| crystal | system | functional | remark | ¹⁷O quadrupole coupling constant (C_Q) [MHz] | electric field gradient asymmetry parameter |
|---|---|---|---|---|---|
| a-InGaZnO4 (cooling rate 270 K/ps) | O atom (bonded to 2 In, 1 Ga and 1 Zn; 3.39 Å from the defect) at interstitial H (charge -1; as a hydroxyl; nearest metals Zn at 2.4 Å, Ga at 2.4 Å, Ga at 2.5 Å, In at 2.7 Å and Zn at 2.7 Å) | r2SCAN | such values missed their lab check; a learned potential made the glass; the structure isn't a minimum in HSE06; it may ionize in a larger cell; metals trap two of the electrons, and in HSE06 such forms are almost never as stable as charge +1 | -2.57 | 0.66 |